orthorhombic MnFeO₄B(010) surface in Pnma, top layer half a layer of MnFeO₄B, then MnFeO₄B
functional: r²SCAN+U
sphere-integrated magnetic moment of the topmost manganese atoms: 4.00 Bohr magnetons
sphere-integrated magnetic moment of the topmost iron atoms: 3.38 Bohr magnetons
sphere-integrated magnetic moment of the topmost oxygen atoms: 0.08 Bohr magnetons

cubic ZnY₃N(110) surface in Pm3̄m, top layer half a layer of Y, then YZnN
functional: r²SCAN
E_vac − EF: 2.54 eV

SI2O6 in C2/c
functional: r²SCAN+rVV10
energy per unit area required to peel a layer from the bulk: 18.0 meV/Å^2
E_exf per atom: 71 meV/atom
monolayer ionization energy: 7.62 eV

hexagonal Bi₂Si₃O₉ in P6₃/m, hydrogen interstitial defect (Hᵢ)
functional: HSE06
transition level (−/+) above Ev: 3.66 eV
transition level (−/+) below Ec: 1.43 eV

monoclinic Ba₃As₁₄ in P2₁/c, vacant barium site (Va_Ba), site 4e at 0.18 0.16 0.37
functional: r²SCAN+rVV10 with HSE06 band edges
remark: further charges may be stable
transition level (0/2+) above Ev: 0.28 eV
transition level (0/2+) below Ec: 1.48 eV
transition level (2−/0) above Ev: 0.72 eV
transition level (2−/0) below Ec: 1.04 eV

alpha-Al₂O₃ in R3̄c, gallium–oxygen defect pair (Ga_Al–Oᵢ)
functional: HSE06
remark: some electrons of Ga_Al–O_i(-4) may be the host's own; Ga_Al–O_i(-4) may not be converged
net spin moment at charge -4: 0 Bohr magnetons

m-ZrO₂, chlorine–hafnium defect pair (Cl_O–Hf_Zr)
functional: HSE06
net spin moment at charge +1: 0 Bohr magnetons
net spin moment at charge 0: 1 Bohr magnetons
net spin moment at charge -1: 0 Bohr magnetons

anti-CdCl2-type Cs2O in R-3m, Na on Cs's site, in the growth that favours it most
functional: r²SCAN+rVV10 with HSE06 band edges
formation energy E_f of the defect with charge 0 for a Fermi level at the top of the valence band: 0.28 eV
formation energy E_f of the defect with charge -1 for a Fermi level at the top of the valence band: 2.58 eV